With hybrid DFT (HSE06), we obtain for a (110) slab of Ca3Mg4Sc in P4/mmm, #123 (10.7 Å slab) an electronic density of states near the Fermi level (within about 0.2 eV) of 0.726 states/eV per atom.
Calculations on Pb3Sn3SSe5 in P3m1 with DFT (r2SCAN) yield a calculated maximum gap around the Fermi energy of 0.297 eV and a calculated E_LUMO − E_HOMO of 0.297 eV.
With DFT-PBEsol, we obtain for a (100) slab of K2LiScCl6 in I4/m, #87 (6.9 Å slab) a calculated Eg (direct) of 4.017 eV.
With PET-OMAD-S (machine-learned potential), we obtain for the (110) surface of Cu2SiS3 in Cmc21 (5.4 Å film) an E_surf of 0.38 J m⁻².
With PET-MAD-S 1.6 (machine-learned potential), we obtain for B substituting for C (BC) (next to 6 Nb) in TaNb2MoC2 in P3m1, #156 (1 out of 8) a substitutional energy of 0.37 eV.
With HISS, we obtain for C substituting for N (CN) (site 2 of 5) in CsSrN9 in C2/c, #15 (1 out of 36) a calculated E_LUMO − E_HOMO of 2.947 eV, a net spin magnetic moment per cell of 1 μ_B and a largest single-site spin moment (m_max) of 0.314 μ_B.
With hybrid DFT (HSE06), we obtain for MnIr5 in Cmmm, #65 a calculated bandgap of 0.00 eV.
With optPBE-vdW, we obtain for As substituting for Sn (AsSn) (10-fold site) in Pd2AgSn4 in R-3m, #166 (1 out of 16) (remark: doubtful: it includes the strain energy of another functional's geometry) a substitutional energy of 0.32 eV.
Calculations on Pt substituting for Fe (PtFe) in ScFe4P2 in P42/mnm, #136 (1 out of 16) with rMS-RPBEl (remark: doubtful: it includes the strain energy of another functional's geometry) yield a substitutional energy of -0.34 eV.
With LC-ωPBE, we obtain for neutral antisite Te on the Zn sublattice (TeZn) (site 6 of 7) in ordered Cd0.125Zn0.875Se0.125Te0.875 in P1, #1 (32 atoms per supercell) a calculated maximum gap around the Fermi energy of 5.488 eV and a calculated E_LUMO − E_HOMO of 5.488 eV.
Calculations on the (001) surface of Hf2Ta2C3 in C2/m (5.3 Å film) with SCAN+rVV10 yield a calculated bandgap of 0.00 eV.
Calculations on a (001) slab of La2Ni3Si2 in C2/m, #12 (17.8 Å slab) with DFT-PBEsol yield an E_surf of 1.56 J m⁻².
Calculations on Sb substituting for Ni (SbNi) in wolframite-type NiWO4 (1 out of 4) with PBEsol+DMFT (remark: not the ground state) yield a max. long-lived d moment (PM state) of 1.867 μ_B and a maximum instantaneous local moment of a d shell of 1.909 μ_B.
With MS-B86bl, we obtain for RbO2F2 in C2/m (remark: doubtful: it includes the strain energy of another functional's geometry) a ΔEf of -0.84 eV/atom.
Calculations on neutral interstitial O (O_i) in ordered Hf0.6Zr0.4S1.2Se0.8 in P3m1, #156 (45-atom supercell, elemental reference states) with HSE06+D3(BJ) (remark: doubtful: it includes the strain energy of another functional's geometry) yield an E_form of -1.73 eV.
With hybrid DFT (HSE06), we obtain for P substituting for Te (PTe) (site 2 of 4) in WMo2Se2Te4 in P3m1, #156 (1 out of 28) (remark: doubtful) a calculated maximum gap around the Fermi energy of 0.499 eV.
With DFT-PBEsol, we obtain for a neutral Mg vacancy (VMg) in Na3Mg2BiO6 in C2/m, #12 (36 atoms per supercell) a calculated maximum gap around the Fermi energy of 2.755 eV and a calculated E_LUMO − E_HOMO of 0.000 eV.
With PET-OMat-S (machine-learned potential), we obtain for Hg substituting for In in Bi2Te3-type In2Te3 in R-3m (1 in 14) (remark: doubtful: it includes the strain energy of another functional's geometry) a substitutional energy of 0.89 eV.
With DFT-PBEsol, we obtain for a neutral Mg self-interstitial (Mg_i) in MgAl4O7 in C2/c, #15 (48-atom supercell, elemental reference states) an E_form of 2.84 eV.
Calculations on the (11-20) surface of InSn2Te3 in P-3m1 (8.8 Å film) with hybrid DFT (HSE06) yield a calculated bandgap of 0.47 eV.
Calculations on Cl substituting for Se (ClSe) (next to 3 Ti) in TiSn2S2Se4 in P-3m1, #164 (1 out of 16) with r2SCAN+rVV10 (remark: doubtful) yield a net spin magnetic moment per cell of 1 μ_B.
Calculations on AgZn2Ga in R3m with optB86b-vdW yield an electronic density of states near the Fermi level (within about 0.2 eV) of 0.275 states/eV per atom and a mean magnitude of the group velocity on the Fermi surface of 10.02 10⁵ m/s.
Calculations on the (010) surface of VGaO3 in Cmcm (18.1 Å film) with hybrid DFT (HSE06) (remark: not the ground state) yield an average nearest-neighbor distance ⟨dNN⟩ of 1.873 angstrom, a height difference between the highest and lowest nuclei in the film of 16.35 angstrom and a minimum nearest-neighbour distance of 1.820 angstrom.
Calculations on a (110) slab of HfTi2AlN in Cmcm, #63 (6.0 Å slab) with DFT (r2SCAN) yield an E_surf of 2.41 J m⁻².
With hybrid DFT (HSE06), we obtain for a (100) slab of BaPt4Si4 in I4/m, #87 (4.2 Å slab) (remark: doubtful) an electronic density of states near the Fermi level (within about 0.2 eV) of 0.318 states/eV per atom.
With vdW-DF-cx, we obtain for B substituting for C (BC) in spinel Rb2HgC4N4 (1 out of 16) a net spin magnetic moment per cell of 1 μ_B and a largest single-site spin moment (m_max) of 0.484 μ_B.
Calculations on a freestanding sheet of AsSeCl in C2/m, #12 (1-layer) with PBEsol+D3 yield a VBM depth below vacuum of 5.86 eV.
Calculations on a (110) slab of Sc2HfIn in P4/mmm, #123 (6.9 Å slab) with HSE03+SOC yield an E_vac − EF of 3.78 eV.
Calculations on PtAl4Ga in P4/mmm with DFT (r2SCAN) yield a lattice parameter along the a axis of 4.187 angstrom, a unit cell dimension c of 6.035 angstrom, a mass density of 5.850 g cm⁻³, an average nearest-neighbor distance ⟨dNN⟩ of 2.550 angstrom and an average distance from Al to its 10 nearest neighbors of 2.820 angstrom.
With DFT (r2SCAN), we obtain for a (001) slab of CaMg4Pd2 in P42/mnm, #136 (4.4 Å slab) a calculated bandgap of 0.00 eV.
With r2SCAN+D3(BJ), we obtain for ordered MoSe1.5Te0.25S0.25 in P1, #1 a mass density of 6.514 g cm⁻³, an average nearest-neighbor distance ⟨dNN⟩ of 2.530 angstrom, a lattice parameter along the a axis of 6.566 angstrom, a b lattice parameter of 6.804 angstrom, a unit cell dimension c of 7.386 angstrom and an average distance from Te to its 3 nearest neighbors of 2.791 angstrom.
With rMS-RPBEl, we obtain for Zr5ScSn2 in I4/mmm, #139 an electronic density of states near the Fermi level (within about 0.4 eV) of 1.115 states/eV per atom and an enthalpy of mixing ΔH_mix from the Pm-3m end members Sc3Sn and Zr3Sn of -2.250 meV per atom.